Simulation summary

Within LAK on r²SCAN geometries, a Zn atom (bonded to 4 O; 2.41 Å from the defect) at an O vacancy holding two H (charge +2; as one H on metal and a hydroxyl; the missing O was bonded to 2 In and 2 Zn; nearest metals In at 2.1 Å, Zn at 2.1 Å, Zn at 2.4 Å, In at 2.8 Å and Zn at 3.0 Å) in amorphous ternary oxide containing indium and zinc in a mole ratio of 1 to 2 (remark: such values missed their lab check; a learned potential made the glass; the sign means little, as η is near 1) is found to have a C_Q (e²qQ/h) of ⁶⁷Zn of -20.7 MHz.
Within HISS, an O vacancy holding one H in amorphous Sn-Zn oxide (Sn:Zn = 1:1) (mean over sites) (remark: a learned potential made the glass; not checked against measurements; in r2SCAN it would probably ionise first at some sites) is found to have a lowest activation energy for one-step transfer of H from metal to oxygen forming OH, charge +1 of 1.14 eV.
Mg on Al's site next to Sc on Al's site in wurtzite AlN (P63mc) (charge 0, spin 1/2, about Cs symmetry, nucleus: Mg with 4 N at 1.99 to 2.21 Å, part of the defect, 2.21 Å from the atom with the most spin) was studied in r²SCAN on HSE06 geometries, where its ²⁵Mg NQCC equals 19.3 MHz and its net unpaired spin inside the atomic Voronoi polyhedron equals 0.018 electrons.
A Ta-for-Al substitution in ordered AlSb0.75As0.25 (P-43m) (atomically ordered alloy) was studied in r²SCAN+rVV10 with HSE06 band edges (remark: spin-orbit coupling matters here, and is left out; less sure for a partly filled d or f shell), where its (1+/0) thermodynamic transition level above the valence band edge equals 0.56 eV and its (1+/0) thermodynamic transition level below the conduction band edge equals 0.86 eV.
The etch step CF3I(g) → CF3 (on 1 Ga) + I (on 1 Ga), where the CF3 is held only through its F, with no bond from its C to the surface (CF3I breaking its C-I bond) on clean GaN(10-10) surface (0.99 nm² surface cell) was studied in r²SCAN+rVV10, where its iodine–carbon separation in the transition state for the bond that breaks equals 3.21 angstrom.
Within HSE06 on r²SCAN geometries, interstitial silver at the 30° Shockley partial with an zinc core in zinc sulfide (F-43m) (Burgers vector 1/6⟨112⟩, line along ⟨110⟩, glide plane (111), core structure: glide set, unreconstructed, one defect per 15.2 Å of line) (remark: not checked against measurements; includes the potential of a charged line, which depends on the cell) is found to have an ε(+1/-1) − E_VBM,bulk at the core of 1.82 eV.
A Ga atom (bonded to 5 O; 3.84 Å from the defect) at interstitial H (charge -1; as H on metal; nearest metals In at 1.8 Å, Ga at 2.0 Å, Zn at 2.0 Å, Ga at 2.8 Å and Ga at 3.1 Å) in amorphous In-Ga-Zn oxide (In:Ga:Zn = 3:2:1) was studied in HSE06 on r²SCAN geometries (remark: such values missed their lab check; a learned potential made the glass; usually not the lowest form at this charge), where its NQCC C_Q for Ga-71 equals 23.7 MHz.
Within one-shot HSE06 on r²SCAN+rVV10 orbitals and geometries, a free-standing (011) slab of polar orthorhombic (Pca21) ZrO2 with 8 cation layers (c as the polar axis, unpassivated) (remark: not checked against measurements; includes the effect of the field from its faces' net charge; it may have no barrier to the lower form; only metastable) is found to have a surface excess energy per unit area relative to the parent crystal, averaged over both sides of 1.567 J/m2 and a relative energy ΔE referenced to monoclinic P21/c bulk of 525.0 meV per cation.
the reaction CHCHCHCHCH* → CHCHCHCHC* + H* on Si-terminated Mo5Si3(110) was studied in harmonic transition-state theory on r²SCAN+rVV10//rev-vdW-DF2 (remark: the same calculation in rev-vdW-DF2 missed its lab check on barriers), where its log10 of the rate constant of the forward reaction in s⁻¹ at 200 °C equals 4.0, its log10 of the rate constant of the forward reaction in s⁻¹ at 300 °C equals 5.6, its log10 of the rate constant of the forward reaction in s⁻¹ at 400 °C equals 6.8 and its log10 of the reverse rate constant in s⁻¹ at 300 °C, per site at unit coverages equals 4.5.
Within HSE06 on r²SCAN geometries, an O atom (bonded to 1 In and 2 Ga; 3.01 Å from the defect) at interstitial H (charge -1; as H on metal; nearest metals In at 1.8 Å, In at 2.0 Å, Ga at 3.1 Å, Ga at 3.5 Å and Ga at 3.7 Å) in amorphous In-Ga oxide (In:Ga = 1:1) (remark: such values missed their lab check; a learned potential made the glass; usually not the lowest form at this charge) is found to have a C_Q(¹⁷O) of 5.67 MHz.
An N atom (bonded to 2 Si at 1.66 to 1.70 Å and 1 As at 2.04 Å; bonded to the added As; 1.8 Å into the amorphous Si3N4 from the interface) at a Si dangling bond (backed by two N and one O) with As in place of the Si (charge 0; 0.4 Å into the amorphous Si3N4 from the interface) in a stack of SiO2/Si3N4 interface was studied in PBEsol ΔSCF on HSE06 geometries (remark: atoms' shifts narrowly missed their lab check; one small model of the interface), where its N 1s BE shift vs. the same atom without the defect equals -0.31 eV, its initial-state contribution to the N 1s core-level shift relative to the same atom without the defect equals 0.06 eV and its final-state contribution to the N 1s core-level shift relative to the same atom without the defect equals -0.37 eV.
Within ωB97M-V/C-PCM//B3LYP-D4, the Si–Si bond of the Si cluster SiF3–SiH3 oxidized by aqueous H2O2 in the presence of F⁻ (3 additional explicit water molecules, 1 M preassociated etchant, stepwise oxidation) (remark: this method missed its lab check; the change with temperature is unreliable) is found to have a log10 k (Eyring, per bond, k in s⁻¹, 80 °C, 1 M preassociated etchant) of 2.5.
Within HSE06 on r²SCAN geometries, an O atom (bonded to 3 Ga; 1.98 Å from the defect) at interstitial H (charge -1; as a hydroxyl; nearest metals Zn at 2.3 Å, Ga at 2.4 Å, Zn at 2.9 Å, Ga at 2.9 Å and Ga at 3.1 Å) in amorphous Ga-Zn oxide (Ga:Zn = 2:1) (remark: such values missed their lab check; a learned potential made the glass; metals trap two of the electrons; includes a lasting rearrangement of the glass) is found to have a C_Q(¹⁷O) of 4.66 MHz.
Within DD-r²SCAN, Ag on Ga's site in zinc-blende GaAs (F-43m) (net spin 2 μB at charge 0 and 1 μB at charge -1) (remark: the carrier changes its orbital on the way; such barriers missed their lab check, and real ones can be far lower) is found to have a non-radiative electron-capture barrier by Marcus theory, starting from charge state 0 of 2.49 eV and a ΔE_b for h⁺ capture (Marcus), initial charge state -1 of 0.21 eV.
A substitutional Pd atom in diamond (carbon) (charge -2, spin 1, about C3v symmetry, nucleus: C with 4 C at 1.52 to 1.55 Å, 4.0 Å from the atom with the most spin, mean of 3 alike) was studied in DD-PBE0 on HSE06 geometries, where its isotropic HFCC for ¹³C equals 10.7 MHz, its ¹³C anisotropic hyperfine parameter b (A∥ = a + 2b) equals 0.96 MHz and its net unpaired spin inside the atomic Voronoi polyhedron equals 0.016 electrons.
Within PBE0-D3(BJ)/SMD//B3LYP-D4, aqueous Sn-O scission with H3PO4 as the etching species (Sn(OH)3-OSn(OH)3 cluster for SnO2) (pathway with the entering group first bound to the metal, at 1 M etchant with 4 more explicit waters) (remark: this method missed its lab check; rough, as its top isn't a saddle; the metal has fewer neighbors than in many solids, so may react far more easily than its film; the metal may hold too few waters; ωB97M-V's barriers on metals are below measured ones; forms with a further bridge, which can be much lower, were left out) is found to have a Gibbs energy of activation at 25 °C taken as the largest increase from the reactants or any preceding minimum of 36.9 kJ/mol and a log₁₀(k_TST/s⁻¹) per bond (25 °C, [etchant] = 1 M) of 6.3.
Within PBEsol, a complex of a C-for-S substitution and a F-for-S substitution in molybdenite (molybdenum disulfide) (P6_3/mmc) (2H polytype, at the measured lattice, charge 0, C3v symmetry, local vibrational mode: the 2nd highest of 2, 2-fold degenerate) is found to have a harmonic vibrational wavenumber of 636 cm⁻¹.
An F atom (in F3W; bonded to W; one of 2 alike) of the adsorbed product of the step WF5* → WF4* + F* (earlier: WF6 dissociates at its bond to F) on clean β-Si3N4(0001) slab (adsorbed at an areal density of 0.67/nm²) was studied in r²SCAN ΔSCF on r²SCAN+rVV10 geometries (remark: not checked against measurements; the surface is metastable, as it has a lower form; the product may have lower forms), where its initial-state term of ΔE_B(F 1s) relative to F attached to W in WF6 gas equals -1.84 eV.
The reaction La-O + H2S → La-SH + H-O of one molecule with one La-O bond in La2Si2O7 glass (attack on the La of one LaO9 unit, at a 2.64 Å bond selected for a low-lying TS and product, leaving O shared by 3 La at 95° and 138° to that bond) was studied in PBE0-D3(BJ) on r²SCAN+rVV10 geometries (remark: barely checked against measurements; a learned potential made the glass; other bonds change too; probably about 0.2 eV too low, to judge by coupled cluster on molecules; the search is unsure in glasses with a metal; the attacked bond doesn't fully break), where its ΔE‡ (relative to the separated gas molecule and glass) equals -0.53 eV and its energy barrier relative to the most stable pre-reaction complex at the bond equals 0.20 eV.
Within HSE06 on r²SCAN geometries, an O atom (bonded to 4 In; 3.80 Å from the defect) at an O vacancy with one H 4.1 Å away (charge +1; as H on metal; the missing O was bonded to 4 In; the metals nearest to the vacant site are In at 2.2 Å, In at 2.3 Å, In at 2.5 Å, In at 2.7 Å and Zn at 2.9 Å) in amorphous ternary oxide containing indium and zinc in a mole ratio of 5 to 1 (remark: such values missed their lab check; a learned potential made the glass) is found to have a C_Q(¹⁷O) of -2.54 MHz.
Within r²SCAN, a Zn atom (neighbours O at 1.93, 1.95, 2.02, 2.25 and 2.32 Å; nearest metal Ga at 2.99 Å; 5.19 Å from the defect) at an O vacancy holding one H (charge 0; as H on metal; the missing O was bonded to 2 Ga and 2 Zn; nearest metals Ga at 1.8 Å, Ga at 2.1 Å, Zn at 2.5 Å, Zn at 2.9 Å and Zn at 2.9 Å) in amorphous 1:3:6 indium-gallium-zinc oxide (remark: not checked against measurements; a learned potential made the glass; the isotropic part lacks core polarization; this form is never the stable one in HSE06) is found to have a Fermi contact term a_iso for ⁶⁷Zn of 16.2 MHz, a principal ⁶⁷Zn hyperfine coupling constant of smallest magnitude of 15.4 MHz, a ⁶⁷Zn hyperfine principal value (intermediate in magnitude) of 15.7 MHz and a largest-magnitude principal value of the ⁶⁷Zn hyperfine tensor of 17.6 MHz.
the gas-phase oxidative addition CuI + N2H4 → Cu(NH2)2I was studied in transition-state theory with Eckart tunneling on PW6B95-D3(BJ)//ωB97X-D3(BJ) (remark: the same calculation in ωB97M-V missed its lab check on rates; spin-contaminated; part of the path wasn't followed, so the barrier may be higher; may be far slower at low pressure; the pair may be trapped as a complex), where its log10 rate constant (cm3 molecule-1 s-1, 100 °C, high-P limit) equals -17.0, its log10 rate constant (cm3 molecule-1 s-1, 200 °C, high-P limit) equals -16.2, its log10 rate constant (cm3 molecule-1 s-1, 300 °C, high-P limit) equals -15.7 and its log10 rate constant (cm3 molecule-1 s-1, 400 °C, high-P limit) equals -15.3.
gallium on the hafnium site near the interface of a-HfO2 on a-InGaZn4O7 (0.4 Å from interface 2 in a-HfO2, coordinated by 7 O) was studied in HSE06 (remark: one site in one model), where its total spin magnetic moment (q = 0) equals 1 μ_B, its shortest interatomic distance from the Ga atom to a bonded neighbour, O, charge state 0 equals 1.875 angstrom, its intrinsic atomic orbital (IAO) partial charge of Ga in charge state 0 equals 1.00 e and its largest atomic Hirshfeld spin population, on O, charge state 0 equals 0.77 μ_B.
a Zn_Ga substituent at a Ga dangling-bond site with three N back-bonds near the SiO2/polar-GaN interfaces (0.6 Å deep in GaN, interface 1, Ga-face (0001) GaN/SiO2) was studied in r²SCAN (remark: one site in one model; not checked against measurements), where its passivation reaction energy (negative if exothermic) exchanging atoms with hcp Zn and α-Ga (Fermi level at mid-gap of GaN) equals 0.52 eV.